{"compound": "WAs2", "space_group": "C2/m", "system": "(010) surface, 8.2 Å film", "method": "DFT-PBEsol", "surface energy [J/m2]": 1.58}
{"compound": "U3Fe2Si7", "space_group": "P2/m", "system": "Zr substituting for U (next to 2 Fe and 12 Si), 1 in 6", "method": "DFT-PBEsol", "lattice constant a [Å]": 3.937, "lattice constant b [Å]": 3.958, "lattice constant c [Å]": 12.11, "mean distance from the doped site to its 14 nearest neighbours [Å]": 2.870, "change in volume per atom [%]": -1.031}
{"compound": "stannite CZGeS", "system": "chromium atom occupying a zinc lattice site, 1 in 5", "method": "DFT-PBEsol", "net spin moment of the cell [μB]": 4, "largest spin moment on one atom [μB]": 3.167}
{"compound": "YbAl2Ge2", "system": "(0001) film, about 14 Å thick", "method": "DFT-PBEsol", "lattice constant a [Å]": 4.174, "mean distance to the nearest neighbour [Å]": 2.575, "height between the outermost atoms [Å]": 11.27}
{"compound": "(110)-oriented tetragonal Zn2SeTe surface", "space_group": "I-42d, No. 122", "system": "18.6 Å film", "measured": "bulk ZnSe0.5Te0.5 (alloy, F-43m): band gap = 2.12 eV", "method": "DFT-HSE06", "calculated band gap [eV]": 2.45}
{"compound": "monoclinic AlGa2InS6", "space_group": "C2/c, No. 15", "method": "DFT-PBEsol", "lowest optical phonon at the zone centre (negative if imaginary) [cm⁻¹]": 37.32}
{"compound": "(010)-oriented monoclinic ZnCd4Te5 surface", "space_group": "Cm, No. 8", "system": "9.0 Å film", "method": "DFT-HSE06", "electron affinity [eV]": 3.52}
{"compound": "(100)-oriented tetragonal germanium surface", "space_group": "P4_2/mnm, No. 136", "system": "11.2 Å film, hydrogen-capped", "method": "DFT-HSE06", "ionization potential [eV]": 5.39}